DFT results

We ran r2SCAN meta-GGA on the Mg-Cu-Zn compound Mg14CuZn in No. 187 and found that its avg. Bader charge (Cu) is -3.23 e and its avg. Bader charge (Zn) is -2.71 e.
We ran r2SCAN+rVV10 on barium strontium calcium telluride (BaSr2CaTe4) in No. 10 and found that its formation enthalpy is -2.00 eV per atom.
We ran r2SCAN meta-GGA on the La-Ag-Zn compound LaAg7Zn5 in No. 44 and found that its spectral width of the indefinite-permittivity range is 0.00 eV and its average interband ε₂ between 800 and 2500 nm is 57.
We ran r2SCAN+rVV10 on C10H10K2O8S2 in No. 14 and found that its calculated band gap Eg is 2.96 eV.
When CCrNa3O7P in No. 11 is calculated with r2SCAN+U, the average Bader volume of Na is 8.5 Å³, the average Bader volume of Cr is 10.9 Å³, the average Bader volume of C is 3.5 Å³, the average Bader volume of P is 2.8 Å³ and the average Bader volume of O is 15.9 Å³.
When LiMnIn4S8 in Cm is calculated with r2SCAN meta-GGA, the g(EF) is 0.015 per eV per atom.
When Ce5CuSn3 in P63/mcm is calculated with r2SCAN meta-GGA, the average Bader volume of Ce is 24.6 Å³, the average Bader volume of Cu is 23.4 Å³ and the average Bader volume of Sn is 38.7 Å³.
We ran r2SCAN+rVV10 on KCe2S6 in Immm and found that its mean atomic volume is 25.0 A^3/atom.
We ran r2SCAN meta-GGA on the Mg-Co-In compound Mg2CoIn8 in No. 123 and found that its minimum cobalt–indium bond distance d_min is 2.69 Å, its closest In–In contact distance is 2.99 Å and its minimum magnesium–indium bond distance d_min is 3.16 Å.
We ran HSE06 hybrid DFT on potassium lithium nickel fluoride (KLi3Ni4F12) in No. 204 and found that its calculated Eg^dir is 6.34 eV.
We ran r2SCAN meta-GGA on the Ba-Cu-Au compound Ba2CuAu3 in No. 69 and found that its unscreened free-carrier plasma energy ħω_p is 3.89 eV, its minimum Drude plasma frequency over polarization directions is 3.17 eV, its position of the lowest plasmon resonance is 7.37 eV, its LSPR quality factor −ε′/ε″ (λ = 633 nm) is 0.21, its αs (opaque sample) is 51 % and its visible light transmittance of a 10 nm film is 40 %.
When yttrium indium germanide (Y11In6Ge4) in No. 139 is calculated with r2SCAN meta-GGA (remark: metallic, and in good metals electrons carry most of the heat), the bulk/shear modulus ratio is 1.55, the speed of sound (longitudinal) is 4.64 km s⁻¹, the shear wave velocity is 2.73 km s⁻¹, the average sound velocity is 3.03 km s⁻¹, the Debye temperature is 305 K and the κ_min is 0.65 W/(m·K).